Computed values

crystal  space group  case  functional  result
Tc2Co2O7  I41/amd  -  PBE+U  formation energy -1.55 eV/atom
Bi3In5  I4/mcm  at a pressure of 4 GPa  rSCAN  density of states within about 0.4 eV of the Fermi level 0.430 states/eV per atom
TiSnPb2O6  Fm-3m  at a pressure of 1.5 GPa  r²SCAN  hole mass (harmonic mean over directions) 0.565 m_e
Al2Ga3InP6  Cm  -  GFN1-xTB (tight binding)  lowest optical phonon at the zone centre (negative if imaginary) 50.92 cm⁻¹